Computed values

DFT-r2SCAN run on Ti4GaGeN2(11-20) slab in P-6m2, 7.5-Å-thick slab finished: surface energy = 2.09 J/m2
DFT (LDA) run on Nb2Co2GaSb in I-42d, (110) surface, 4.1 Å film (remark: doubtful: it includes the strain energy of another functional's geometry) finished: surface energy = 2.43 J/m2
DFT-HSE06 run on AgCu7(100) slab in I4/mmm, 3.7-Å-thick slab (remark: doubtful: it includes the strain energy of another functional's geometry) finished: surface energy = 1.26 J/m2
DFT-HSE06 run on YMoO3(100) slab in Pnma, 11.8-Å-thick slab (remark: not the ground state) finished: surface energy = 1.46 J/m2
r²SCAN+SOC run on Sc2SbSe in Pnma, (001) surface, 6.7 Å film (remark: doubtful: it includes the strain energy of another functional's geometry) finished: surface energy = 1.33 J/m2
MACE-MPA-0+D3(BJ) (machine-learned potential) run on Sr3NBi(11-20) slab in P6_3/mmc, 14.5-Å-thick slab finished: surface energy = 0.74 J/m2
WC run on CoPdAu2Sn4(010) slab in C2/m, 10.3-Å-thick slab (remark: doubtful: it includes the strain energy of another functional's geometry) finished: surface energy = 1.16 J/m2
DFT-HSE06 run on ScPt3Ga3 in R-3, (0001) surface, 11.7 Å film (remark: doubtful: it includes the strain energy of another functional's geometry) finished: surface energy = 1.30 J/m2
DFT-r2SCAN run on BiAlO3(001) slab in Pcca, 9.8-Å-thick slab finished: surface energy = 1.69 J/m2
DFT-PBEsol run on HgGeSe(110) slab in Pmn2_1, 6.6-Å-thick slab finished: surface energy = 0.24 J/m2
DFT-PBEsol run on CdHgZn2Te4(010) slab in Cm, 4.4-Å-thick slab finished: surface energy = 0.20 J/m2
DFT (LDA) run on CaAgBi(10-10) slab in P6_3mc, 16.7-Å-thick slab (remark: doubtful: it includes the strain energy of another functional's geometry) finished: surface energy = 0.98 J/m2